pristine W(110) compared with an amorphous Si3N4 surface carrying 4.3 NH2 and 4.3 NH groups per nm², initial uptake of MoF6 after the inhibitor acetic acid (100 Pa; a layer with a one-molecule gap in each cell wherever it stays), at 10 Pa precursor by transition-state theory on optB88-vdW//r²SCAN+rVV10 (no better than guessing on published processes) (remark: r2SCAN+rVV10 missed its lab check on sticking probabilities; first steps on ideal surfaces, not a film's selectivity; one patch of a glass that a learned potential made; the limits are for a further step that takes 1 s or no time; the slab has a lower form; this approach missed its lab check on selectivity; uptake on W(110) is rough) => minimum log10 ratio of the uptake rate on W(110) to that on Si3N4 at 250 °C 3.1, minimum log10 ratio of the uptake rate on W(110) to that on Si3N4 at 400 °C 1.2, upper limit of log10 of the uptake rate on W(110) over that on Si3N4 at 250 °C 6.3, upper limit of log10 of the uptake rate on W(110) over that on Si3N4 at 400 °C 7.5